{"formula": "Cs2Ag2Si3C", "sg": "Pmm2, orthorhombic", "xc": "r2SCAN+D3(BJ)", "formation energy [eV/atom]": 0.7}
{"formula": "ZnAlBS4", "sg": "I-4", "xc": "GGA-PBEsol", "elastic Debye temperature [K]": 419.4}